Computed values

With r2SCAN, we obtain for BaLaCuTiO6 (Pmma) a number of 5p electrons per barium atom in filled states of 5.9, a DOS-weighted average of E − E_VBM over occupied Ba 5p states of -10.52 eV, a number of 5d electrons per lanthanum atom in filled states of 1.1, a DOS-weighted average of E − E_VBM over occupied La 5d states of -2.89 eV, a number of 4f electrons per lanthanum atom in filled states of 0.2 and a DOS-weighted average of E − E_VBM over occupied La 4f states of -1.96 eV.

With r2SCAN, we obtain for Mg3Ru3Ga2B (P-62m) a number of 4d electrons per ruthenium atom in filled states of 7.6, a barycentre of the filled part of the Ru 4d band referenced to the Fermi energy of -1.90 eV, a number of 4s electrons per gallium atom in filled states of 1.4, a barycentre of the filled part of the Ga 4s band referenced to the Fermi energy of -6.75 eV, a number of 4p electrons per gallium atom in filled states of 2.7 and a barycentre of the filled part of the Ga 4p band referenced to the Fermi energy of -3.05 eV.